Simulation summary

formula, functional, valence offset (film less substrate) [eV], conduction offset (film less substrate) [eV]
film of Ima2 Ba2In2O5(100) on F-43m AlAs(110), r2SCAN+rVV10 with HSE06 band edges, -0.953, -0.753